Calculated properties

three-reactant thermal ALD of ruthenium on the Ru(0001) facet, with a Ru3(CO)12 dose, then an O2 dose, then a CH3OH dose, doses: 10 Pa for 2 s then 100 Pa for 10 s then 100 Pa for 10 s, with 5 s purges; a mean-field microkinetic model on rev-vdW-DF2 (worse than guessing on published processes) (remark: this model missed its lab check; the model has no sink for the precursor's carbon, so any that stays limits growth; rests on which adsorbates are assumed to crowd each other; the film may be impure); lower limit of the ALD temperature window (scanned from 50 to 400 °C) 50 °C
molybdenum thermal ALD on the Mo(110) surface by alternating MoCl5 and B2H6 pulses, doses: 10 Pa for 2 s then 100 Pa for 10 s, with 5 s purges; a mean-field microkinetic model on optB88-vdW//rev-vdW-DF2 (worse than guessing on published processes) (remark: this model missed its lab check); lower limit of the ALD temperature window (scanned from 50 to 400 °C) 300 °C; highest temperature of the ALD window, scanned from 50 to 400 °C 400 °C
thermal ALD of Ir on Ir(211) from Ir(MeCp)(cod), then N2H4, doses: 10 Pa for 2 s then 100 Pa for 10 s, with 5 s purges, cod: 1,5-cyclooctadiene; a mean-field microkinetic model on rev-vdW-DF2 (worse than guessing on published processes) (remark: this model missed its lab check; every site acts as a step edge in the model; the precursor already loosens a ligand as it lands; the model has no sink for the precursor's carbon, so any that stays limits growth; rests on which adsorbates are assumed to crowd each other; the precursor may go on decomposing, so the real window may end far lower; the film may be impure; near this end, deposition starts late, within 200 more cycles; near this end, the cycles swing, perhaps falsely, and their mean is taken); lower limit of the ALD temperature window (scanned from 50 to 400 °C) 350 °C
IrCl3–purge–SiH4–purge–H2–purge sequence for thermal ALD of IrSi on the Si-terminated IrSi(011) substrate (lattice constants b < a < c), doses: 10 Pa for 2 s then 100 Pa for 10 s then 100 Pa for 10 s, with 5 s purges; a mean-field microkinetic model on optB88-vdW//rev-vdW-DF2 (worse than guessing on published processes) (remark: this model missed its lab check; growth from the precursor alone may be false; some by-products' volatility is assumed; saturation is unsure, as dense layers rebuild the surface); lower limit of the ALD temperature window (scanned from 50 to 400 °C) 175 °C; highest temperature of the ALD window, scanned from 50 to 400 °C 175 °C
three-reactant thermal ALD of rhodium on the Rh(111) facet, with a Rh(CH2CHCH2)3 dose, then an O2 dose, then a NH3 dose, doses: 10 Pa for 2 s then 100 Pa for 10 s then 100 Pa for 10 s, with 5 s purges; a mean-field microkinetic model on r2SCAN+rVV10//rev-vdW-DF2 (worse than guessing on published processes) (remark: this model missed its lab check; the model has no sink for the precursor's carbon, so any that stays limits growth; the slab's lower magnetic state isn't used); lower limit of the ALD temperature window (scanned from 50 to 400 °C) 200 °C
thermal ALD of NbSi2 on Si-terminated NbSi2(10-12) using NbI5 and then Si3H8, doses: 10 Pa for 2 s then 100 Pa for 10 s, with 5 s purges; a mean-field microkinetic model on optB88-vdW//rev-vdW-DF2 (worse than guessing on published processes) (remark: this model missed its lab check; saturation is unsure, as dense layers rebuild the surface; a dose's limit may be the assumed depth at some temperatures); lower limit of the ALD temperature window (scanned from 50 to 400 °C) 75 °C
RhSi thermal ALD with sequential Rh(C2H4)2Cp and SiH3N(CH3)2 pulses on Si-terminated RhSi(011) (MnP-type cell with b < a < c), doses: 10 Pa for 2 s then 100 Pa for 10 s, with 5 s purges; a mean-field microkinetic model on optB88-vdW//rev-vdW-DF2 (worse than guessing on published processes) (remark: this model missed its lab check; the model has no sink for the precursor's carbon, so any that stays limits growth); lower limit of the ALD temperature window (scanned from 50 to 400 °C) 400 °C
thermal ALD of TaSi2 on Si-terminated TaSi2(10-12) using TaCl5 and then Si2H6, doses: 10 Pa for 2 s then 100 Pa for 10 s, with 5 s purges; a mean-field microkinetic model on optB88-vdW//rev-vdW-DF2 (worse than guessing on published processes) (remark: this model missed its lab check; some by-products' volatility is assumed; saturation is unsure, as dense layers rebuild the surface; a dose's limit may be the assumed depth at some temperatures); lower limit of the ALD temperature window (scanned from 50 to 400 °C) 275 °C; highest temperature of the ALD window, scanned from 50 to 400 °C 400 °C